First-principles data

rev-vdW-DF2 gives an adsorbed H atom on the mixed Al–Sc termination of Al₃Sc(111) in the presence of preadsorbed N (13.8 atoms nm⁻²) (1.16 nm² surface supercell) (remark: the surface itself rearranges; the layer rearranges into a lower form than its reference; the layer is metastable) a net Bader charge on the adsorbate of -0.81 e, a work function change on adsorption of -0.14 eV and a highest harmonic wavenumber of the adsorbate of 1304 cm-1.

r²SCAN+rVV10 gives anatase-type TiO₂ with Ge occupying 7 of the Ti sites in 8 formula units (SQS, no configurational averaging, zero stress, space group: P-42m) (remark: not checked against measurements) a mean bond length of Ge of 1.887 Å, an effective coordination number of Ge of 6, a mean bond length of Ti of 1.934 Å and an effective coordination number of Ti of 6.

HSE06-D3(BJ)//r²SCAN+rVV10 gives the reaction [C6H14Si]H* + RuO4 → [C6H14Si]ORuO2(OH)* at a full inhibitor layer of butyl(dimethylamino)dimethylsilane (bound by SiMe2(nBu)(NMe2) + H* → SiC6H15* + C2H7N; 0.7 per nm²) on methyl-terminated amorphous SiO₂ with residual OH (2.8 Si-CH₃ and 1.4 OH per nm²), a model of SiOCH (1.45 nm² surface unit cell) (remark: not checked against measurements; its electronic state is in doubt; one patch of a glass that a learned potential made; the slab may have a lower form) a transition-state energy (relative to the separated reactants) of 0.51 eV and an activation barrier (from the adsorbed state) of 1.03 eV.

RPBE gives AlN (P63mc) (wurtzite structure, in shear on (11-22) along [11-2-3], other stresses relaxed) (remark: the same calculation in r2SCAN missed its lab check) an ideal shear strength (first peak of the true stress) of 13.1 GPa.

DFT (r2SCAN) predicts that an O atom (bonded to 1 In, 1 Ga and 1 Zn at 1.79 to 2.07 Å) in amorphous InGaZnO₄ quenched at 270 K/ps (quenched sample no. 1, free of defects) (remark: such values missed their lab check; a learned potential made the glass) has a quadrupole coupling C_Q of ¹⁷O of 4.95 MHz and a field-gradient asymmetry η of 0.59.

CCSD(T)//ωB97X-D3(BJ) predicts that the process e⁻ + COBr₂ → COBr⁻ + Br (DEA, gas phase, product anion as loosely associated fragments) (remark: not checked against measurements) has a thermochemical threshold energy at 0 K of -1.24 eV.

DFT (PBEsol) gives a rutile TiO₂ supercell (8 formula units) with 1 Zr substituting for Ti (commensurately strained (110) film on IrO₂, single Cm domain at 0 K, indexed on the ideal rutile cell with a ≤ b, fixed-strain boundary conditions) (remark: the same calculation in r2SCAN+rVV10 missed its lab check; a very soft mode makes the permittivity uncertain normal to the film; for one orientation of the dopants; the cell is polar, so this may be a frozen ferroelectric's response; its symmetry isn't settled; undoped rutile TiO2 comes out much too soft) a lowest principal static permittivity of 98.1, a middle principal static permittivity of 218 and a lower bound on the highest principal static permittivity of 260.

scalar-relativistic Hartree-Fock gives an isolated pair of neutral Y and Ag atoms (lowest electronic state found, relative to the separate atoms) (remark: not checked against measurements) an interaction energy (1.3 Å apart) of 55.46 eV, an interaction energy (1.4 Å apart) of 37.01 eV, an interaction energy (1.5 Å apart) of 25.03 eV, an interaction energy (1.6 Å apart) of 17.19 eV, an interaction energy (1.8 Å apart) of 8.524 eV and an interaction energy (2 Å apart) of 4.250 eV.

r²SCAN+rVV10 predicts that the reaction O-H* + MoF6 → O-MoF5* + HF at a full inhibitor layer of (dimethylamino)trimethylsilane (bound by SiMe3(NMe2) + H* → SiC3H9* + C2H7N; 2.7 per nm²), less one molecule per cell, on a-Al₂O₃ (7.2 OH/nm²) (1.11 nm² surface unit cell) (remark: one patch of a glass that a learned potential made; the slab has a lower form) has a Bader charge of the reacting O atom at the transition state of -1.21 e, a Bader charge of the reacting H atom at the transition state of 0.68 e, a Bader charge of the reacting Mo atom at the transition state of 3.13 e and a Bader charge of the reacting F atom at the transition state of -0.68 e.

a collision-limit estimate on ωB97M(2)//PBE0-D3(BJ) predicts that the gas-phase reaction [MgEt2]2 → 2 MgEt2 (remark: not checked against measurements) has a log10 of an upper bound on the high-pressure rate constant in s⁻¹ (200 °C) of 7.4, a log10 of an upper bound on the high-pressure rate constant in s⁻¹ (300 °C) of 9.5 and a log10 of an upper bound on the high-pressure rate constant in s⁻¹ (400 °C) of 11.0.

HSE06 ΔSCF gives the mean line of the regular O atoms inside the amorphous SiO2 on the channel's upper face in a stack of Al₂O₃/SiO₂/Si(001) (remark: one small model of the interface) a core-level O 1s binding energy (from the valence band maximum of Si, calibrated to one measured line) of 532.27 eV.

HISS gives V_O defect in the interface region of a-Al₂O₃ on a-InGaZnO₄ (6.4 Å into the a-InGaZnO₄ from interface 1) (remark: one site in one model; one charge is only metastable; the glass itself may hold the carrier; the defect moves or rebonds away from this site; a lower structure may be missing; the same calculation in HSE06 missed its lab check) a transition level above valence band of amorphous InGaZnO4 (+2/+1) of 4.22 eV.

RPBE + Boltzmann transport predicts that Pd₅AgP (P4/mmm, #123) (remark: the same calculation in r2SCAN missed its lab check) has an electron mean free path at 295 K, as ρλ over the phonon-limited resistivity (along a) of 12.7 nm, an electron mean free path at 295 K, as ρλ over the phonon-limited resistivity (along c) of 10.5 nm, a current-weighted electron mean free path at 295 K (along a) of 13.8 nm and a current-weighted electron mean free path at 295 K (along c) of 11.6 nm.

DFT (r2SCAN) predicts that Mn at the symmetric [1-100] tilt grain boundary with (11-22) boundary plane in hcp Ru (solute swapped for a Ru atom 1.2 Å from the plane of the boundary, one per 0.95 nm² of boundary area) (remark: this method missed its lab check) has a segregation energy from a substitutional site in bulk Ru (negative if bound) of -0.11 eV.

ωB97X-D3(BJ) predicts that gaseous Fe(OH)(Me-amd) (name: (N,N'-dimethylacetamidinato)(hydroxo)iron) has a zero-point energy of 3.919 eV.

rev-vdW-DF2 gives SiCl adsorbed on Mo(111) (1.2 nm² surface supercell) a mean formation energy per adsorbate (0.8 per nm², against SiH4(g), HCl(g) and H2(g)) of -2.71 eV, a mean formation energy per adsorbate (5.8 per nm², against SiH4(g), HCl(g) and H2(g)) of -3.11 eV, a mean formation energy per adsorbate (6.7 per nm², against SiH4(g), HCl(g) and H2(g)) of -2.93 eV, a mean formation energy per adsorbate (7.5 per nm², against SiH4(g), HCl(g) and H2(g)) of -2.82 eV, a mean formation energy per adsorbate (10.0 per nm², against SiH4(g), HCl(g) and H2(g)) of -2.41 eV and a mean formation energy per adsorbate (10.8 per nm², against SiH4(g), HCl(g) and H2(g)) of -2.29 eV.